{"formula": "YInSSe", "sg": "R3m", "xc": "HSE06", "calculated band gap [eV]": 1.20}
{"formula": "IrAg5", "sg": "Cmmm", "xc": "HSE06", "volume [Å³/atom]": 16.9}
{"formula": "C", "sg": "Fd-3m", "case": "-2.4% uniaxial strain along [111]", "xc": "LDA", "lowest optical phonon at the zone centre (negative if imaginary) [cm⁻¹]": 1327, "mean electronic relative permittivity": 5.748, "long-wavelength refractive index (mean over directions)": 2.397, "birefringence (extraordinary less ordinary index)": -0.050, "lab value": "unstrained C (diamond, Fd-3m): electronic permittivity = 5.7 (from n squared), refractive index = 2.41 (at 600 nm); unstrained C (graphite, P63/mmc): size of the birefringence = 0.5 (single crystal)"}
{"formula": "Cu3In3SiSe8", "sg": "P-4", "xc": "GW (G0W0@r²SCAN)", "calculated smallest direct gap [eV]": 0.925}